Computed values

RPBE on rescaled r2SCAN geometries gives a freestanding 0.73 nm thick membrane with (001) surface orientation, made of hafnium disilicide (HfSi2) in Cmcm, No. 63 (4 atomic layers) (remark: this method missed its lab check on elements' work functions) a work function of 4.22 eV. DD-r2SCAN predicts that Ca on Ga's site next to Ti on Ga's site in β-Ga2O3 in C2/m (in its lowest form at each charge) (remark: not checked against measurements) has a relaxation volume of the defect with charge 0 of 13.4 Å^3, a formation energy sensitivity to equibiaxial tensile strain in the (001) plane for the defect with charge 0, ∂E_form/∂ε of -263 meV/% and a ∂E_form/∂ε for [100] uniaxial loading with free lateral relaxation, tensile strain positive, charge 0 of -57 meV/%. RPBE//r2SCAN+rVV10 predicts that the reaction O-B(OMe)2* + H2O → O-B(OH)(OMe)* + MeOH (co-reactant's ligand exchange; following O-H* + B(OMe)3 → O-B(OMe)2* + MeOH; the grafted B is bonded to one O of the surface) on α-cristobalite SiO2(101) at a hydroxyl coverage of 4.9 nm⁻² (one OH per silanol Si) (1.63 nm² cell) (remark: r2SCAN+rVV10 missed its lab check on barriers; a higher saddle may lie on the way) has a ΔE‡ relative to the adsorbed reactants of 0.97 eV, a ΔE‡ relative to separated reactants of 0.60 eV, a backward activation energy from the adsorbed product complex of 0.77 eV and a largest energy rise from any state to any later state along the reaction coordinate, including product desorption of 0.97 eV. rev-vdW-DF2//r2SCAN+rVV10 gives the etch step *NH + HF(g) → F (held as an anion, near the surface but with no covalent bond to it) + *NH-H (HF splitting its H-F bond) on GaN(10-10) surface with one NH2 on every surface Ga atom and one H on every surface N atom (0.99 nm² cell) (remark: not checked against measurements; other bonds change too) an energy change on forming the product from the separated reactants of -1.12 eV. HISS predicts that near-interface Ge dangling bond (Ge_3 back-bonds) with added NH2, GeO2 on Ge(001) (0.8 Å into the Ge from interface 1) (remark: one site in one model; shallow levels aren't counted; a lower structure may be missing) has a Fermi-level-independent charge state within the band gap of Ge of 0.00 e. LAK on r2SCAN geometries predicts that an O atom (bonded to 2 In and 1 Ga; to 2 In and 2 Ga without the defect; 3.78 Å from the defect) at an O vacancy holding one H (charge -1; as H on metal; the missing O was bonded to 1 In, 2 Ga and 1 Zn; nearest metals Ga at 1.8 Å, Ga at 2.2 Å, In at 2.5 Å, Ga at 3.0 Å and Zn at 3.2 Å) in a-InGaZnO (In:Ga:Zn = 3:2:1) (remark: such values missed their lab check; a learned potential made the glass; it may ionize in a larger cell; metals trap two of the electrons, and in HSE06 such forms are almost never as stable as charge +1; includes a lasting rearrangement of the glass) has a ¹⁷O quadrupole coupling C_Q (eQV_zz/h) of 4.52 MHz. PBEsol ΔSCF on HSE06 geometries predicts that a Ga atom (bonded to 4 As at 2.46 Å; 2.1 Å into the GaAs from the interface) in a stack of fully strained AlAs on (001) GaAs (remark: atoms' shifts narrowly missed their lab check; one small model of the interface) has a Ga 2p binding energy shift relative to the average inside the GaAs layer of 0.05 eV, an initial-state Ga 2p binding-energy shift with respect to the average line position in the GaAs interior of 0.03 eV and a final-state part of the Ga 2p CLS (vs. GaAs interior mean) of 0.02 eV. DD-RSH-CAM predicts that a vanadium dopant on a cadmium site in Mg3CdTe4 in P-43m, No. 215 (an ordered alloy) (remark: this method missed its lab check on levels) has a luminescence band width at 300 K for capture of an electron by the defect with charge +1 of 0.35 eV. ωB97X-D3(BJ) predicts that the activated complex in the gas-phase protolytic reaction between SiF(OH)3 and H2O that yields Si(OH)4 and HF (singlet path) has an absolute frequency of the imaginary mode of 465 cm⁻¹ and a sum of Hirshfeld charges on the atoms of the first reactant of -0.22 e. harmonic transition-state theory on optB88-vdW//rev-vdW-DF2 predicts that the reaction Ni(acac)2* + H* → Ni(acac)* + Hacac* on Ni/Si-terminated NiSi(111) precovered with 2.6 H per nm² (1.54 nm² cell, Hacac: acetylacetone (enol), acac: acetylacetonate) (remark: the same calculation in rev-vdW-DF2 missed its lab check on clean surfaces' barriers; the layer rearranges into a higher form than its reference, and a lower one may exist; the barrier may be far too high, as the path may not begin at the reactant's lowest pose; only an estimate, as no saddle converged; may be too fast, as any rise to the separated fragments isn't counted) has a log10 of the site-normalized forward rate constant in s⁻¹ at unit coverages, 200 °C of -5.2, a log10 of the site-normalized forward rate constant in s⁻¹ at unit coverages, 300 °C of -2.2 and a log10 of the site-normalized forward rate constant in s⁻¹ at unit coverages, 400 °C of -0.1. ωB97X-D3(BJ) predicts that gaseous Fe(iPr-amd)2⁺ (sextet, cation of: bis(N,N'-diisopropylacetamidinato)iron) has a Fe Hirshfeld charge of 0.60 e, a Hirshfeld charge on each N,N'-diisopropylacetamidinato ligand of 0.20 e, an unpaired spin population on iron from Hirshfeld analysis of 4.08 and a Hirshfeld spin population on each N,N'-diisopropylacetamidinato ligand of 0.46. r2SCAN-D4/SMD//B3LYP-D4 predicts that the aqueous oxidation of the Si-Si bond of SiF3-SiH2PH2 (a cluster model of phosphorus-doped silicon) by peracetic acid (3 further explicit waters, etchant at 1 mol/L, multistep oxidation) (remark: this method missed its lab check) has a relative Gibbs energy of the pre-reactive complex (25 °C, separated reactants as zero) of 24.8 kJ/mol, a ΔG_TS1 referenced to the separate reactants (Si–O bond making and H transfer, T = 25 °C) of 26.2 kJ/mol, a ΔG(INT) vs. separated reactants (adduct, 25 °C) of 9.7 kJ/mol, a Gibbs energy of the second transition state relative to the separated reactants, 2 Si-O bonds form, Si-Si breaks and O-O breaks, 25 °C of 0.3 kJ/mol and a G_rel of the product complex (25 °C, reference: infinitely separated reactants) of -510.3 kJ/mol.